First-principles data

Crystal; Case; Method; Remark; Result
α-cristobalite SiO2(101) surface with 4.9 single silanol groups per nm²; "O atom (in C8H21HfO4; bonded to H, C and Hf; donating an H bond to O) of reacted Hf(OEt)4 (turned into C8H21HfO4 (with H from the slab, on O)), θ = 0.61 nm⁻²"; r2SCAN ΔSCF on r2SCAN+rVV10 geometries; "its lab check passed, but had no case like this; other products may be lower"; "core-level O 1s binding energy (from the vacuum level of the adsorbate-free surface, calibrated to one measured line) 538.83 eV; core-level O 1s binding-energy shift (relative to the substrate's own line) 0.86 eV; initial-state part of the O 1s shift (relative to the substrate's own line) 0.75 eV; final-state (screening) part of the O 1s shift (relative to the substrate's own line) 0.11 eV"
amorphous Al2O3 with 7.2 OH groups/nm²; "O atom (bonded to H and C; donating an H bond to O) of intact adsorbed EtCOOH, θ = 0.90 nm⁻²"; r2SCAN ΔSCF on r2SCAN+rVV10 geometries; "one small patch, and a learned potential made the glass; the surface is metastable, as it has a lower form"; "core-level O 1s binding energy (from the vacuum level of the adsorbate-free surface, calibrated to one measured line) 539.06 eV; core-level O 1s binding-energy shift (relative to the substrate's own line) 3.03 eV; initial-state part of the O 1s shift (relative to the substrate's own line) 2.29 eV; final-state (screening) part of the O 1s shift (relative to the substrate's own line) 0.74 eV"
Ir(111) with a quarter monolayer of O adsorbed at fcc hollows in a (2×2) pattern; O atom (bonded to C) of intact adsorbed COS, θ = 0.98 nm⁻²; PBEsol ΔSCF on r2SCAN+rVV10 geometries; "its lab check passed, but had no case like this; at best metastable, as a reacted form is lower"; core-level O 1s binding energy (from the Fermi level, calibrated to one measured line) 530.31 eV
HfO2(-111) (monoclinic, hydroxylated, 2.3 terminal OH nm⁻² + 2.3 bridging OH nm⁻²); "surface O atom (bonded to 2 Hf, and to Ru of the adsorbate; 0.7 Å below the adsorbate-free surface's top heavy atom) beside the adsorbed product of the step O-H* + Ru(EtCp)2 → O-Ru(EtCp)* + EtCpH, θ = 0.76 nm⁻²"; r2SCAN ΔSCF on r2SCAN+rVV10 geometries; "its lab check passed, but had no case like this; the product may have lower forms"; "core-level O 1s binding energy (from the vacuum level of the adsorbate-free surface, calibrated to one measured line) 534.78 eV; core-level O 1s binding-energy shift (relative to the substrate's own line) -0.42 eV; initial-state part of the O 1s shift (relative to the substrate's own line) -0.26 eV; final-state (screening) part of the O 1s shift (relative to the substrate's own line) -0.16 eV"
hydroxylated wurtzite ZnO(0001), with 5.6 bridging OH per nm²; "surface O atom (bonded to 2 Zn, and to Al of the adsorbate; 0.2 Å above the adsorbate-free surface's top heavy atom) beside the adsorbed product of the step O-H* + AlCl3 → O-AlCl2* + HCl, coverage 0.92 per nm²"; PBEsol ΔSCF on r2SCAN+rVV10 geometries; "its lab check passed, but had no case like this; the slab has an unscreened polarization field; the slab's own field lowers the top's lines by roughly 0.2 eV against the substrate's; the product may have lower forms"; "core-level O 1s binding energy (from the vacuum level of the adsorbate-free surface, calibrated to one measured line) 532.92 eV; core-level O 1s binding-energy shift (relative to the substrate's own line) -0.61 eV"
AlN(10-10) with one OH on each surface Al atom and one H on each surface N atom; "surface O atom (bonded to H and Al, and to Hf of the adsorbate; donating an H bond to O; level with the adsorbate-free surface's top heavy atom; one of 2 alike) beside intact adsorbed HfCl4, θ = 1.08 nm⁻²"; r2SCAN ΔSCF on r2SCAN+rVV10 geometries; "its lab check passed, but had no case like this; the surface is metastable, as it has a lower form"; core-level O 1s binding energy (from the vacuum level of the adsorbate-free surface, calibrated to one measured line) 537.05 eV
bare rutile TiO2(110); "O atom (in ClMoO2; bonded to Mo) of the adsorbed product of the step MoO2Cl2 → MoO2Cl* + Cl*, coverage 0.87 per nm²"; HSE06 ΔSCF on r2SCAN+rVV10 geometries; "its lab check passed, but had no case like this; the product may have lower forms"; "core-level O 1s binding energy (from the vacuum level of the adsorbate-free surface, calibrated to one measured line) 536.89 eV; core-level O 1s binding-energy shift (relative to the substrate's own line) 0.75 eV"
Cu(111) (clean surface); O atom (bonded to C, and to Cu of the surface) of intact adsorbed tBuCOOH, θ = 1.14 nm⁻²; PBEsol ΔSCF on r2SCAN+rVV10 geometries; its lab check passed, but had no case like this; core-level O 1s binding energy (from the Fermi level, calibrated to one measured line) 532.08 eV